optPBE-vdW run on SrZn, (001) film, about 12 Å thick finished: DOS within ~0.2 eV of E_F = 0.936 states/eV per atom